Task: estimate the HSE06 result for Ga₆Ni₅Mn (Immm) (remark: not the ground state; doubtful: it relaxed to a cell whose proportions differ from the given one's by over 8%).
Answer: magnetic moment 0.37 μ_B/atom

Q: What does rev-vdW-DF2 give for HfMoSn2Se8 (C2/m) (-1.5% biaxial strain in the (010) plane)?
A: The D(E) averaged from about 0.4 eV below to about 0.4 eV above EF is 0.497 states/eV per atom, the electron spin polarization in an energy window around EF is 6.34 %, the largest local magnetic moment (spin contribution) is 0.348 μB, the strain-induced change in total energy is 2.880 meV atom⁻¹ and the average in-plane normal stress (+ tensile, − compressive) is -1.241 GPa.

Task: estimate the r²SCAN result for La4ZnCd2HgSi4 (C2) (at 3 GPa).
Answer: average volume per atom 23.6 A^3/atom

Task: estimate the HSE06+D3 result for PF₃ (Ama2) (+1.5% (100) biaxial strain).
Answer: calculated minimum direct band gap 7.526 eV, harmonic average of the effective mass of holes over crystal directions 5.142 mₑ, strain-induced change in total energy -0.389 meV atom⁻¹ and average in-plane normal stress (+ tensile, − compressive) 0.195 GPa

Q: What does r²SCAN give for MoRb₂OCl₅ (I4mm) (-1% (110) biaxial strain) (remark: doubtful)?
A: The conduction-band effective mass is 2.04 mₑ.

Task: estimate the DSH result for CdPb₂S₃ (I4/mmm) (+0.5% (110) biaxial strain).
Answer: calculated minimum direct band gap 1.595 eV

Task: estimate the HSE06 result for YIrIn (C2/m).
Answer: formation energy per atom -0.72 eV per atom

Q: What does HSE06 give for NaCsGeF₆ (P312)?
A: The formation energy per atom is -2.86 eV per atom.

Q: What does SevenNet-l3i5 (machine-learned potential) give for Zr4AuCu (I422)?
A: The average volume per atom is 20.6 A^3/atom.

Q: What does r2SCAN+rVV10 give for Ca2Pd6Ga (C2/m)?
A: The calculated energy gap is 0.00 eV.

Task: estimate the r²SCAN result for RhZnTi₄ (P4/nmm) (+1.5% strain along [110], no Poisson relaxation).
Answer: average nearest-neighbour interatomic distance 2.711 angstrom, distance from titanium to the closest atom in its first coordination shell 2.677 angstrom and first-shell Ti bond distance (max.) 3.512 angstrom

Q: What does r2SCAN-L give for Pb5Zn2Se3Te4 (Imm2) (remark: doubtful: it includes the strain energy of another functional's geometry)?
A: The formation energy per atom is -0.44 eV per atom.